First-principles data

Hf0.5Zr0.5O2 in space group Pca2₁ (No. 29), Hf16Zr16O64 SQS (one configuration), (101) film strained biaxially by -3%, collective polarization reversal with role reversal of polar and spacer layers by r²SCAN+rVV10 (remark: not checked against measurements) → Psp (half the switching charge along c) 60.1 μC/cm², OOP spontaneous polarization 44.5 μC/cm²
wurtzite Zn0.67Mg0.33O with Al on 8.33% of the cation sites and compensating vacancies on 4.17% of the cation sites, stress-free, one quasi-random Zn26Mg16Al4O48 cell, uniform polarization reversal through the layered hexagonal structure by DFT (LDA) → Psp (half the switching charge along c) 76.8 μC/cm²